Computed values

compound & symmetry & theory & result \\
\hline
YAu3 & Pm-3n, cubic & r²SCAN & unscreened plasma energy of free electrons 2.67 eV; lowest plasmon 11.02 eV; sunlight absorbed by an opaque piece 43 %; daylight through a 10 nm film 24 %; mean interband ε2 from 800 to 2500 nm 44 \\
BaV10S16 & P-1, triclinic & r²SCAN & volume 18.8 Å³ per atom \\
LaIr2Al5 & Immm & r²SCAN & interband ε2 (0.5 eV) 41; interband ε2 (0.75 eV) 39; interband ε2 (1 eV) 31; interband ε2 (1.25 eV) 30; interband ε2 (1.5 eV) 23; interband ε2 (2 eV) 14 \\
BaSn2S3 & P21/m, monoclinic & r²SCAN + SOC & valence spin splitting 0.00 meV; valence spin splitting coefficient α 0.00 eV Å; conduction spin splitting 0.00 meV; conduction spin splitting coefficient α 0.00 eV Å \\
Ra3Rh(CN)3 & P63/m, hexagonal & r²SCAN & electrons per atom (filled shells, Rh 4d) 8.1; band centre from the valence band top (filled shells, Rh 4d) -3.28 eV; electrons per atom (filled shells, C 2p) 2.7; band centre from the valence band top (filled shells, C 2p) -5.82 eV; electrons per atom (filled shells, N 2p) 3.9; band centre from the valence band top (filled shells, N 2p) -5.46 eV \\
Sc4Nb2Ga3C3 & C2/c & r²SCAN & mean Bader charge (Sc) 1.62 e; mean Bader charge (Nb) 1.36 e; mean Bader charge (Ga) -1.03 e; mean Bader charge (C) -2.04 e \\
Ca3Cu4Zn4 & Immm, orthorhombic & r²SCAN & plasma frequency 5.40 eV; rms Fermi velocity 6.78 ×10⁵ m/s; resistivity times mean free path 12.2 ×10⁻¹⁶ Ω m²; lowest plasma frequency 5.15 eV; highest plasma frequency 5.78 eV; resistivity times mean free path along best axis 10.6 ×10⁻¹⁶ Ω m² \\
InGa2Te3 & C2/m & r²SCAN+rVV10 & bulk over shear modulus 1.69; longitudinal sound speed 2.70 km/s; transverse sound speed 1.56 km/s; mean sound speed 1.73 km/s; Debye temperature 162 K; minimum lattice thermal conductivity 0.32 W/(m K) \\
CaMgNbO4F & C2/c, monoclinic & r²SCAN & mean Bader charge (Ca) 1.66 e; mean Bader charge (Mg) 1.78 e; mean Bader charge (Nb) 2.67 e; mean Bader charge (O) -1.31 e; mean Bader charge (F) -0.89 e \\
V4SnC2P & P-6m2 & r²SCAN & plasma frequency 2.93 eV; rms Fermi velocity 2.68 ×10⁵ m/s; resistivity times mean free path 17.3 ×10⁻¹⁶ Ω m²; lowest plasma frequency 2.16 eV; highest plasma frequency 3.25 eV; resistivity times mean free path along best axis 14.3 ×10⁻¹⁶ Ω m² \\
Pd8Ge2Te & C2/m, monoclinic & r²SCAN & states at Fermi level with spin-orbit coupling 0.33 per eV per atom \\
Na3I2Br & I4/mmm, tetragonal & r²SCAN + SOC & valence spin splitting 0.00 meV; valence spin splitting coefficient α 0.00 eV Å; conduction spin splitting 0.00 meV; conduction spin splitting coefficient α 0.00 eV Å \\
In4I3Cl & Cmmm & r²SCAN+rVV10 shifted to the HSE06 gap & refractive index at long wavelengths 2.66; electronic permittivity 7.05; refractive index at 589 nm 3.08; birefringence at long wavelengths 0.027; birefringence at 589 nm 0.038; onset of direct absorption at 1 per μm 1.64 eV \\
Sr2ScTeO6 & R-3 & r²SCAN & colour CIELAB (L*) 39; colour CIELAB (a*) -1; colour CIELAB (b*) -10; colour CIELAB (C*) 10 \\
Mo2Rh5Pt & Amm2, orthorhombic & r²SCAN & states at Fermi level with spin-orbit coupling 0.84 per eV per atom \\
La2MnTiO6 & P21/c & r²SCAN+U & gap slope with pressure -36.3 meV/GPa; calculated gap slope with log volume 5.75 eV; calculated least direct gap slope with log volume 5.87 eV; log moment slope with log volume 0.10; hydrostatic bulk modulus 158 GPa \\